amorphous Ho0.7Si0.3O1.65 on 4H-SiC by r2SCAN with hybrid band edges (remark: a learned potential made the glass; this method failed a lab check: barrier for electrons; 4f levels left out) -> electron barrier 1.04 eV
WC on InAlAs2(110) by r2SCAN with HSE06 band edges (remark: this method failed a lab check: a barrier's change between two contacts on one III–V crystal; this method failed a lab check: a barrier's change between two nitrides or other such compounds on Si or Ge) -> electron barrier 0.328 eV, hole barrier 1.03 eV